{"formula": "RuNiSn4", "sg": "R-3m", "xc": "HSE06 hybrid DFT", "lowest optical phonon at the zone centre (negative if imaginary) [cm⁻¹]": 72.22}
{"formula": "Cu2LuLaO2S2", "sg": "P4mm, no. 99", "xc": "MACE-MPA-0+D3(BJ) (machine-learned potential)", "remark": "without LO-TO splitting", "highest zone-center phonon frequency [cm⁻¹]": 490}
{"formula": "TiZrTe4", "sg": "P2/m, no. 10", "xc": "rVV10", "remark": "without LO-TO splitting", "highest zone-center phonon frequency [cm⁻¹]": 230}
{"formula": "NbAlMg4O8", "sg": "F-43m, no. 216", "xc": "DFT-LDA", "remark": "doubtful: it includes the strain energy of another functional's geometry", "formation energy [eV per atom]": -3.1}
{"formula": "IrBa2O4", "sg": "I4/mmm, no. 139", "case": "+2.4% shear, axes [100] and [001]", "xc": "LAK", "density of states within about 0.2 eV of the Fermi level [states/eV per atom]": 0.506}
{"formula": "BaFrF3", "sg": "Pm-3m, no. 221", "xc": "DFT (PBEsol)", "highest zone-centre vibration of the computed cell [cm⁻¹]": 422.4}
{"formula": "AlAuZr4N2", "sg": "P-6m2, no. 187", "xc": "DFT-LDA", "remark": "doubtful: it includes the strain energy of another functional's geometry", "formation energy [eV per atom]": -1.3}
{"formula": "Zn2CdMgS4", "sg": "P-42m, no. 111", "xc": "DFT (PBEsol)", "mean electronic relative permittivity": 5.612, "long-wavelength refractive index (mean over directions)": 2.369, "birefringence (extraordinary less ordinary index)": 0.002}